DFT results

amorphous SiO2 surface with an OH density of 4.1 nm⁻², reaction O-H* + O-Ni(acac)* → (O)2Ni* + Hacac (later ligand exchange; following O-H* + Ni(acac)2 → O-Ni(acac)* + Hacac; the grafted Ni is bonded to one O, one OH and one Si of the surface), 1.45 nm² supercell by rev-vdW-DF2//r²SCAN+rVV10 (remark: r2SCAN+rVV10 missed its lab check on barriers; a second program differs on some of this step's energies; a spin crossing wasn't calculated; a structure isn't fully relaxed; its electronic state is in doubt; one patch of a glass that a learned potential made; the path ends above the lowest product, and the step's own rise may be far lower) -> max(Ej − Ei) over all states i and later states j of the reaction path, including the desorbed state 3.00 eV